Calculated properties

| Formula | Space group | Theory | Longitudinal speed of sound [km/s] | Transverse speed of sound [km/s] | Debye temperature [K] | measured |
|---|---|---|---|---|---|---|
| LaAuSb$_2$ | P4/nmm, no. 129 | RPBE | 3.30 | 1.75 | 192 | - |
| Li | Im-3m | optB88-vdW | 5.88 | 2.79 | 301 | longitudinal speed of sound = 6.033 km/s, transverse speed of sound = 2820 m/s (at 12 MHz), Debye temperature = 344 K (calorimetric, limit T to 0 K) |